At the r2SCAN level, LaMg2NbN4 (#31) shows an electron density of states mass of 0.74 m_e, an effective density of conduction states at 300 K of 1.6e+19 per cm³, a distance to the next conduction band of 0.24 eV, a hole mass of 2.0 m_e, a hole density of states mass of 3.5 m_e and an effective density of valence states at 300 K of 1.6e+20 per cm³.
According to r2SCAN+U, La4Ti5Si4O22 (#12) has an electron density of states mass of 3.5 m_e, an effective density of conduction states at 300 K of 1.7e+20 per cm³, a distance to the next conduction band of its spin of 0.34 eV, a distance to the conduction bottom of the other spin of 0.03 eV, a hole mass of 1.2 m_e and a hole density of states mass of 2.0 m_e.
According to r2SCAN, KSrBO3 (#194) has an electron density of states mass of 0.54 m_e, an effective density of conduction states at 300 K of 1e+19 per cm³, a distance to the next conduction band of 2.36 eV, a hole mass of 2.1 m_e, a hole density of states mass of 3.0 m_e and an effective density of valence states at 300 K of 1.3e+20 per cm³.
According to r2SCAN, Rb3IO4 (#44) has an electron density of states mass of 3.2 m_e, an effective density of conduction states at 300 K of 1.4e+20 per cm³, a distance to the next conduction band of 1.57 eV, a hole mass of 3.0 m_e, a hole density of states mass of 9.3 m_e and an effective density of valence states at 300 K of 7.1e+20 per cm³.